First-principles data

Within r²SCAN, Cs2SbF7 [Fm-3m] is found to have an enthalpy of formation of -2.60 eV/atom.

Within GGA-PBEsol, antifluorite sodium sulphide is found to have an enthalpy of formation of -1.07 eV/atom. When it is measured, the formation enthalpy is -372 kJ/mol (cubic, 298 K).

half-Heusler PbAuEr was studied in PBEsol, harmonic, where its maximum phonon frequency (PBEsol) equals 139 1/cm, its PBEsol minimum phonon frequency ω_min (negative if imaginary, otherwise set to 0) equals 0 1/cm, its lowest non-acoustic phonon frequency at Γ using the PBEsol functional (negative values denote imaginary modes) equals 111 1/cm, its PBEsol gold phonon band center equals 95 1/cm, its one-dimensional root mean square displacement of gold atoms at 298 K (PBEsol) equals 0.088 angstrom and its one-dimensional root mean square displacement of gold atoms at 0 K (PBEsol) equals 0.033 angstrom.

Within r2SCAN+rVV10, Sr2HgSn [Fm-3m] is found to have an enthalpy of formation of -0.76 eV/atom.